r²SCAN+rVV10 run on alpha-SnO in P4/nmm finished: area-normalized exfoliation energy = 30.7 meV/Å^2
r²SCAN+rVV10 run on monoclinic Sc₈Se₃S₄ in C2/m finished: magnetization M = 0.0 μ_B/atom
r2SCAN run on defect chalcopyrite ZnGa₂Te₄ in I4̄ finished: calculated density = 5.50 g cm⁻³, ΔE vs. competing phases = -16 meV per atom, cohesive energy = 2.78 eV/atom; vs experimental value: density 5.67 g/cm³ (defect chalcopyrite, structure assignment uncertain)
r²SCAN+rVV10 run on monoclinic PbTi₂O₆ in C2/m finished: calculated density = 6.16 g cm⁻³, ΔE vs. competing phases = 20 meV per atom, cohesive energy = 5.91 eV/atom